Computed values

With r2SCAN+rVV10, we obtain for one Pb adatom on free-standing monolayer 1T-PtSe₂ with one Pt vacancy (adsorbed from below) (remark: the atom pulls one of the sheet's from its place) a Bader partial charge of lead of 0.76 e, a Hirshfeld spin moment of Pb of 0.14 μ_B, a net spin magnetization of 2 μ_B and a shortest Pb-Pt distance of 2.80 Å.